Relaxed structures from a DFT study of interstitial N at the perfect basal screw dislocation in GaN (P63mc)

They can include metastable forms and reference structures, such as a clean host or a free molecule. Learned potentials proposed many of the starting structures, and made any amorphous part.

The defect in the dipole's cell (Ga288N289, charge -1), relaxed in r2SCAN:
577
Lattice="16.6421 -15.5336 1.5917 16.5744 15.5336 -1.592 0 0 12.7345" pbc="T T T"
N 23.261 7.438 -0.651
Ga 10.363 8.083 -0.645
Ga 23.266 5.473 -0.535
N 12.204 7.449 -0.483
Ga 21.429 8.086 -0.487
N 21.432 10.043 -0.482
Ga 12.203 10.67 -0.517
N 21.412 4.872 -0.354
Ga 12.219 5.5 -0.417
N 17.733 7.458 -0.391
Ga 15.894 8.093 -0.396
N 15.895 10.042 -0.413
Ga 17.734 10.68 -0.398
N 15.901 4.864 -0.3
Ga 17.738 5.507 -0.298
N 17.729 12.631 -0.333
Ga 15.888 13.268 -0.324
N 23.117 2.237 -0.203
N 12.203 2.261 -0.174
Ga 21.357 2.916 -0.15
N 17.716 2.274 -0.097
Ga 15.889 2.915 -0.124
Ga 17.756 0.326 0.134
N 15.923 -0.317 0.152
N 21.424 -0.332 0.228
Ga 12.238 0.316 0.191
N 3.864 2.27 0.197
Ga 29.732 2.916 0.174
N 17.768 -2.904 0.328
Ga 15.93 -2.266 0.306
Ga 23.252 0.34 0.304
N 12.244 -2.919 0.398
Ga 21.453 -2.272 0.417
N 10.427 -0.327 0.385
Ga 10.411 -2.272 0.542
Ga 23.305 -4.859 0.637
N 23.286 -2.914 0.607
Ga 7.612 2.898 0.554
N 7.616 4.847 0.6
N 10.406 -5.507 0.67
Ga 26.034 5.444 0.662
N 27.006 -5.503 0.902
N 9.431 7.439 0.934
Ga 24.2 8.072 0.916
Ga 6.7 -4.857 0.957
N 6.689 -2.899 0.973
Ga 27.001 -2.271 0.973
N 27.003 -0.345 1.004
Ga 9.445 5.488 0.956
N 25.723 2.204 1.052
N 24.18 4.88 1.071
N 20.494 7.464 1.123
Ga 13.131 8.092 1.115
N 13.131 10.039 1.085
Ga 20.5 10.679 1.123
N 28.84 -2.921 1.156
Ga 4.852 -2.275 1.175
N 9.393 2.245 1.245
N 13.146 4.859 1.2
Ga 20.494 5.513 1.235
N 14.97 7.455 1.196
Ga 18.657 8.095 1.193
N 18.659 10.047 1.187
Ga 14.967 10.681 1.176
Ga 6.645 0.344 1.313
Ga 28.789 0.329 1.332
Ga 24 2.933 1.345
N 18.653 4.873 1.305
Ga 14.98 5.505 1.276
N 14.963 12.631 1.25
Ga 18.654 13.267 1.266
N 4.838 -0.323 1.382
N 32.533 -0.316 1.418
Ga 13.134 2.912 1.408
Ga 1.143 0.327 1.46
N 14.964 2.271 1.483
N 20.434 2.275 1.486
Ga 18.624 2.921 1.484
N 15 -13.261 1.705
Ga 18.684 -12.615 1.737
Ga 14.998 0.322 1.726
N 13.172 -0.324 1.798
N 18.673 -0.318 1.754
Ga 20.505 0.334 1.778
N 28.768 2.29 1.751
Ga 4.799 2.922 1.827
N 18.705 -10.664 1.901
Ga 15.024 -10.029 1.912
N 15.008 -2.906 1.914
Ga 18.69 -2.265 1.914
N 13.193 -10.668 1.99
Ga 20.54 -10.024 1.988
N 15.016 -8.077 1.99
Ga 18.7 -7.439 2.003
N 18.698 -5.49 1.998
Ga 15.013 -4.855 1.997
N 20.524 -2.908 2.01
Ga 13.169 -2.273 1.963
N 24.21 -0.309 2.003
Ga 9.444 0.316 1.967
N 6.593 2.237 2.016
N 20.538 -8.077 2.086
Ga 13.176 -7.438 2.061
N 13.176 -5.491 2.081
Ga 20.539 -4.855 2.065
N 24.239 -5.501 2.249
N 9.462 -2.91 2.175
Ga 24.233 -2.243 2.202
Ga 26.986 3.043 2.16
Ga 6.667 5.486 2.181
N 9.461 -8.113 2.251
Ga 24.236 -7.451 2.287
Ga 9.471 -4.864 2.272
N 27.013 4.957 2.251
N 7.633 -5.499 2.528
Ga 26.074 -4.847 2.477
N 26.056 -2.902 2.532
Ga 25.969 0.508 2.478
N 23.258 7.471 2.544
Ga 10.363 8.088 2.537
Ga 7.639 -2.262 2.553
N 10.39 4.847 2.59
Ga 23.253 5.524 2.67
N 12.203 7.451 2.699
Ga 21.422 8.1 2.699
N 21.429 10.052 2.702
Ga 12.198 10.689 2.663
N 3.919 -2.902 2.766
Ga 29.763 -2.256 2.771
N 7.685 -0.315 2.757
Ga 10.379 2.905 2.834
N 21.412 4.884 2.834
Ga 12.22 5.502 2.766
N 17.733 7.461 2.794
Ga 15.894 8.095 2.787
N 15.895 10.045 2.767
Ga 17.734 10.682 2.785
N 17.73 12.633 2.849
N 29.764 -0.305 2.905
N 15.9 4.866 2.885
Ga 17.738 5.51 2.89
Ga 15.889 13.27 2.856
N 2.077 -0.316 3.025
Ga 3.902 0.335 3.02
Ga 31.591 0.325 3.021
N 12.203 2.261 3.01
N 23.122 2.264 2.991
N 17.71 2.277 3.1
Ga 15.884 2.917 3.065
Ga 21.344 2.931 3.056
N 17.761 -13.26 3.304
Ga 15.929 -12.617 3.306
N 15.921 -0.316 3.337
Ga 17.752 0.329 3.321
Ga 29.751 2.924 3.347
N 21.426 -0.321 3.419
Ga 12.238 0.316 3.375
N 3.866 2.271 3.378
N 15.949 -10.666 3.489
Ga 17.781 -10.024 3.498
N 17.766 -2.903 3.514
Ga 15.929 -2.265 3.491
Ga 23.247 0.346 3.511
N 21.469 -10.662 3.58
Ga 12.272 -9.998 3.607
N 17.777 -8.075 3.587
Ga 15.937 -7.438 3.582
N 15.936 -5.489 3.59
Ga 17.775 -4.852 3.581
N 12.244 -2.918 3.581
Ga 21.455 -2.266 3.601
N 10.427 -0.327 3.568
N 12.252 -8.055 3.664
Ga 21.469 -7.443 3.691
N 21.47 -5.492 3.672
Ga 12.243 -4.867 3.68
Ga 10.411 -2.272 3.725
N 25.966 2.346 3.703
Ga 7.612 2.898 3.736
Ga 10.394 -7.46 3.827
Ga 23.309 -4.844 3.818
N 23.293 -2.893 3.788
N 7.616 4.846 3.782
N 23.304 -8.095 3.857
N 10.404 -5.501 3.85
Ga 26.035 5.528 3.881
N 27.008 -5.497 4.082
Ga 6.698 -4.852 4.139
Ga 26.995 -2.201 4.141
Ga 9.445 5.489 4.138
N 9.43 7.439 4.114
Ga 24.194 8.099 4.114
N 6.689 -2.895 4.155
N 26.997 -0.257 4.194
N 28.832 -2.898 4.334
N 24.207 4.897 4.25
N 20.495 7.468 4.31
Ga 13.131 8.094 4.295
N 13.132 10.042 4.261
Ga 20.501 10.681 4.309
Ga 4.852 -2.274 4.358
N 9.393 2.244 4.428
Ga 24.216 2.933 4.403
N 13.147 4.859 4.384
Ga 20.498 5.518 4.429
N 14.971 7.456 4.379
Ga 18.657 8.097 4.379
N 18.659 10.048 4.371
Ga 14.969 10.681 4.358
N 14.968 12.629 4.432
Ga 18.655 13.267 4.449
Ga 6.646 0.345 4.496
Ga 28.809 0.34 4.51
N 18.659 4.874 4.491
Ga 14.981 5.506 4.462
N 4.838 -0.322 4.565
N 32.534 -0.314 4.593
Ga 1.146 0.327 4.639
Ga 13.134 2.912 4.594
N 14.964 2.272 4.672
N 20.445 2.278 4.679
Ga 18.632 2.923 4.676
N 15.006 -13.259 4.879
Ga 18.687 -12.613 4.915
N 18.674 -0.316 4.939
Ga 14.997 0.323 4.912
N 28.828 2.287 4.929
N 13.172 -0.323 4.982
Ga 20.503 0.336 4.968
Ga 4.799 2.921 5.009
N 18.707 -10.663 5.082
Ga 15.026 -10.023 5.095
N 15.008 -2.904 5.098
Ga 13.169 -2.272 5.146
Ga 18.69 -2.264 5.098
N 13.195 -10.659 5.168
Ga 20.541 -10.023 5.17
N 15.016 -8.072 5.174
Ga 13.177 -7.431 5.25
Ga 18.7 -7.437 5.185
N 18.699 -5.488 5.181
Ga 15.013 -4.852 5.18
Ga 20.541 -4.853 5.248
N 20.526 -2.904 5.193
N 24.259 -0.295 5.196
Ga 9.444 0.316 5.151
N 6.593 2.237 5.198
Ga 27.005 2.963 5.185
N 20.538 -8.076 5.267
N 13.176 -5.485 5.267
N 9.457 -8.056 5.45
N 24.243 -5.495 5.428
N 9.462 -2.906 5.359
Ga 24.241 -2.241 5.384
N 27.016 4.905 5.414
Ga 6.667 5.484 5.362
Ga 24.238 -7.447 5.468
Ga 9.472 -4.859 5.457
N 7.63 -5.479 5.716
Ga 26.079 -4.837 5.652
N 26.071 -2.886 5.706
Ga 7.638 -2.261 5.737
N 23.263 7.456 5.732
Ga 10.364 8.084 5.716
Ga 26.053 0.373 5.821
N 10.389 4.847 5.772
Ga 12.206 10.675 5.846
Ga 29.768 -2.26 5.949
N 7.684 -0.315 5.942
Ga 12.219 5.501 5.948
Ga 23.273 5.497 5.859
N 12.204 7.45 5.88
Ga 21.429 8.094 5.888
N 21.431 10.049 5.887
N 3.92 -2.9 5.95
Ga 10.377 2.905 6.018
N 21.43 4.878 6.017
N 17.735 7.46 5.979
Ga 15.896 8.093 5.971
N 15.897 10.043 5.95
Ga 17.736 10.68 5.97
N 17.734 12.631 6.033
Ga 15.893 13.266 6.04
N 29.782 -0.313 6.085
N 23.212 2.264 6.11
N 15.905 4.866 6.069
Ga 17.743 5.509 6.077
N 2.078 -0.316 6.207
Ga 3.902 0.335 6.203
Ga 31.606 0.324 6.201
N 12.201 2.261 6.194
Ga 21.414 2.924 6.22
N 17.721 2.277 6.288
Ga 15.892 2.916 6.251
N 17.77 -13.26 6.482
Ga 15.941 -12.615 6.481
N 15.923 -0.316 6.521
Ga 17.754 0.329 6.507
Ga 29.787 2.924 6.511
N 21.443 -0.319 6.596
Ga 12.237 0.316 6.559
N 3.869 2.271 6.561
N 15.953 -10.665 6.668
Ga 17.785 -10.023 6.68
N 17.766 -2.902 6.697
Ga 15.929 -2.265 6.675
Ga 23.265 0.352 6.682
N 26.008 2.264 6.706
N 21.468 -10.662 6.762
Ga 12.268 -10.01 6.79
N 12.249 -8.061 6.848
N 17.779 -8.074 6.77
Ga 15.94 -7.437 6.765
N 15.937 -5.487 6.773
Ga 17.776 -4.851 6.765
N 12.245 -2.913 6.766
Ga 21.461 -2.267 6.782
N 10.426 -0.326 6.753
Ga 21.469 -7.445 6.873
N 21.47 -5.494 6.853
Ga 12.246 -4.859 6.866
Ga 10.411 -2.271 6.91
Ga 7.61 2.898 6.92
N 23.304 -8.098 7.036
Ga 10.403 -7.438 7.022
N 10.407 -5.486 7.039
Ga 23.31 -4.849 6.997
N 23.297 -2.898 6.964
N 7.615 4.847 6.966
Ga 26.057 5.509 7.045
N 27.01 -5.5 7.258
Ga 6.697 -4.847 7.329
N 6.688 -2.891 7.342
Ga 27.014 -2.256 7.337
Ga 9.445 5.487 7.321
N 9.432 7.437 7.297
Ga 24.2 8.085 7.299
N 27.042 -0.32 7.417
N 24.239 4.854 7.435
N 13.137 10.032 7.445
N 28.85 -2.915 7.518
Ga 4.85 -2.273 7.544
N 20.5 7.459 7.494
Ga 13.133 8.086 7.478
Ga 14.973 10.675 7.542
Ga 20.503 10.677 7.495
N 9.391 2.245 7.612
Ga 24.267 2.887 7.59
N 13.146 4.859 7.566
Ga 14.981 5.503 7.644
Ga 20.514 5.505 7.614
N 14.972 7.453 7.562
Ga 18.662 8.093 7.564
N 18.661 10.045 7.556
N 14.977 12.622 7.617
Ga 18.655 13.266 7.635
Ga 6.644 0.345 7.681
Ga 28.851 0.32 7.694
N 18.671 4.87 7.675
N 4.836 -0.321 7.75
N 32.541 -0.318 7.778
Ga 1.151 0.326 7.824
Ga 13.133 2.912 7.776
N 14.962 2.271 7.852
N 20.494 2.277 7.853
Ga 18.666 2.918 7.855
N 15.037 -13.262 8.056
Ga 18.69 -12.614 8.097
N 18.683 -0.315 8.119
Ga 14.997 0.322 8.095
Ga 20.517 0.336 8.149
N 28.88 2.264 8.077
N 13.172 -0.322 8.166
Ga 4.796 2.92 8.195
Ga 27.06 2.925 8.224
N 13.206 -10.661 8.345
N 18.707 -10.663 8.265
Ga 15.033 -10.023 8.277
N 15.008 -2.906 8.282
Ga 13.17 -2.271 8.332
Ga 18.693 -2.265 8.28
Ga 9.443 0.316 8.335
Ga 20.541 -10.025 8.353
N 15.02 -8.072 8.357
N 20.538 -8.078 8.449
Ga 13.178 -7.437 8.433
Ga 18.701 -7.439 8.368
N 18.699 -5.49 8.364
Ga 15.014 -4.854 8.365
Ga 20.54 -4.857 8.43
N 20.527 -2.908 8.371
N 24.279 -0.313 8.367
N 6.591 2.238 8.383
N 13.177 -5.489 8.451
N 9.46 -2.906 8.545
Ga 6.666 5.482 8.548
N 9.464 -8.072 8.629
Ga 24.235 -7.46 8.649
N 24.239 -5.512 8.607
Ga 9.471 -4.858 8.645
Ga 24.244 -2.257 8.563
N 27.034 4.869 8.566
Ga 26.074 -4.868 8.834
N 7.632 -5.489 8.9
N 26.065 -2.926 8.883
Ga 7.638 -2.259 8.923
N 23.271 7.426 8.912
Ga 10.363 8.079 8.903
Ga 26.082 0.35 9.003
N 10.389 4.847 8.956
Ga 12.211 10.658 9.033
N 3.919 -2.903 9.136
Ga 29.778 -2.275 9.137
N 7.683 -0.314 9.127
Ga 12.219 5.499 9.133
Ga 23.299 5.453 9.051
N 12.205 7.448 9.065
Ga 21.438 8.081 9.069
N 15.896 10.04 9.137
N 21.435 10.04 9.07
Ga 10.377 2.905 9.201
N 21.444 4.864 9.205
N 17.734 7.457 9.16
Ga 15.896 8.091 9.154
Ga 17.735 10.679 9.154
N 17.732 12.629 9.219
Ga 15.89 13.265 9.229
N 29.799 -0.329 9.274
N 23.269 2.248 9.348
N 15.903 4.864 9.25
Ga 17.741 5.506 9.254
N 2.076 -0.317 9.396
Ga 3.9 0.335 9.39
Ga 31.617 0.319 9.388
N 12.201 2.261 9.377
Ga 15.893 2.914 9.426
Ga 21.457 2.907 9.417
N 17.72 2.273 9.453
N 17.78 -13.262 9.667
Ga 15.954 -12.616 9.664
N 15.924 -0.317 9.703
Ga 12.238 0.316 9.743
Ga 17.757 0.326 9.687
N 26.089 2.226 9.696
N 3.865 2.27 9.749
Ga 29.805 2.911 9.68
N 21.443 -0.329 9.774
N 15.955 -10.666 9.852
N 21.467 -10.663 9.947
Ga 17.786 -10.025 9.865
Ga 15.94 -7.439 9.95
Ga 17.777 -4.853 9.949
N 12.245 -2.917 9.95
N 17.768 -2.904 9.879
Ga 15.931 -2.266 9.858
N 10.427 -0.327 9.937
Ga 23.271 0.33 9.855
Ga 12.276 -10.022 9.967
N 12.253 -8.071 10.031
N 17.78 -8.075 9.954
N 15.938 -5.489 9.957
N 21.464 -5.503 10.036
Ga 21.459 -2.275 9.962
Ga 21.466 -7.451 10.057
Ga 12.246 -4.866 10.05
N 23.288 -2.926 10.131
Ga 10.411 -2.272 10.094
Ga 7.61 2.897 10.104
N 23.303 -8.101 10.222
Ga 10.405 -7.455 10.206
N 10.407 -5.498 10.223
Ga 23.305 -4.869 10.175
N 7.615 4.846 10.151
Ga 26.059 5.464 10.219
N 27.01 -5.506 10.448
Ga 6.7 -4.852 10.512
N 6.688 -2.895 10.526
Ga 27.02 -2.32 10.503
Ga 9.444 5.486 10.507
N 9.431 7.437 10.483
Ga 24.205 8.072 10.473
N 27.067 -0.4 10.55
N 24.253 4.807 10.636
N 13.135 10.029 10.636
N 28.861 -2.936 10.704
Ga 4.851 -2.274 10.728
N 14.972 7.452 10.746
N 20.495 7.457 10.672
Ga 13.132 8.084 10.666
Ga 18.66 8.092 10.744
N 18.66 10.044 10.739
Ga 14.97 10.676 10.728
Ga 20.503 10.674 10.675
N 9.392 2.245 10.796
N 13.146 4.858 10.75
Ga 14.981 5.502 10.826
Ga 20.502 5.503 10.784
N 14.969 12.624 10.803
Ga 18.655 13.265 10.819
N 4.837 -0.322 10.934
Ga 6.644 0.344 10.865
Ga 28.855 0.292 10.876
Ga 24.343 2.8 10.914
N 18.659 4.869 10.854
N 32.534 -0.319 10.974
Ga 1.145 0.325 11.013
N 14.965 2.27 11.032
N 20.457 2.265 11.011
Ga 13.134 2.912 10.958
Ga 18.644 2.917 11.024
N 15.051 -13.268 11.237
N 28.914 2.236 11.249
Ga 18.685 -12.616 11.288
N 13.173 -0.324 11.349
N 18.679 -0.32 11.301
Ga 14.998 0.322 11.277
Ga 20.514 0.327 11.327
Ga 27.12 2.883 11.256
Ga 4.797 2.921 11.38
N 13.205 -10.674 11.529
N 18.705 -10.665 11.452
Ga 15.032 -10.028 11.462
Ga 20.54 -10.027 11.539
N 15.02 -8.077 11.541
N 18.699 -5.491 11.548
Ga 15.013 -4.857 11.549
N 15.008 -2.908 11.465
Ga 13.17 -2.273 11.514
Ga 18.693 -2.267 11.463
N 24.21 -0.379 11.539
Ga 9.443 0.316 11.518
N 20.538 -8.08 11.636
Ga 13.177 -7.445 11.617
Ga 18.7 -7.44 11.554
N 13.176 -5.496 11.635
Ga 20.541 -4.859 11.614
N 20.528 -2.911 11.556
N 6.591 2.237 11.568
N 9.461 -2.911 11.728
Ga 24.21 -2.301 11.742
Ga 6.666 5.484 11.733
N 9.47 -8.104 11.808
Ga 24.234 -7.457 11.836
N 24.234 -5.507 11.796
Ga 9.472 -4.864 11.827
N 27.033 4.808 11.753
Ga 26.073 -4.867 12.025
N 7.635 -5.499 12.08
N 26.057 -2.922 12.072
Ga 7.639 -2.262 12.106
Ga 26.043 0.166 12.07
N 10.39 4.847 12.141
N 3.919 -2.905 12.318
Ga 29.767 -2.274 12.329
N 7.684 -0.316 12.31
N 25.848 2.045 12.348
Ga 10.378 2.905 12.385
N 29.774 -0.325 12.477
N 2.077 -0.318 12.58
Ga 3.9 0.335 12.573
Ga 31.594 0.323 12.58
N 17.764 -13.262 12.859
Ga 15.932 -12.621 12.864
N 15.949 -10.67 13.041
N 21.467 -10.663 13.132
Ga 17.782 -10.027 13.05
N 17.778 -8.077 13.138
Ga 15.939 -7.44 13.134
N 15.937 -5.491 13.141
Ga 17.776 -4.853 13.132
Ga 12.267 -10.035 13.154
N 12.249 -8.082 13.215
Ga 21.467 -7.448 13.242
N 21.465 -5.499 13.223
Ga 12.243 -4.867 13.231
N 23.303 -8.098 13.409
Ga 10.4 -7.465 13.385
